Simulation summary

HSE06 hybrid DFT predicts that a S-on-O substitution in monoclinic HfO2 (charge +1, spin 1/2, on the O site with 3 Hf at a mean 2.08 Å, about C1 symmetry, nucleus: S with 2 O at 2.35 to 2.58 Å and 4 Hf at 2.43 to 2.89 Å, part of the defect and with the most spin) (remark: this charge is never the stable one; the isotropic part lacks core polarization) has an isotropic ³³S hyperfine coupling a of 27.2 MHz and an axial ³³S hyperfine coupling b (A∥ = a + 2b) of 59.2 MHz.
DD-PBE0 on HSE06 geometries gives S on Si's site next to a vacancy of Si in diamond cubic Si (space group Fd-3m) (charge -1, spin 1/2, about Cs symmetry, nucleus: S with 3 Si at 2.31 Å, part of the defect, 3.76 Å from the atom with the most spin) (remark: sensitive to the k-mesh; rough, as it's sensitive to the k-mesh; the isotropic part lacks core polarization) an isotropic ³³S hyperfine coupling a of -2.66 MHz and an axial ³³S hyperfine coupling b (A∥ = a + 2b) of 0.32 MHz.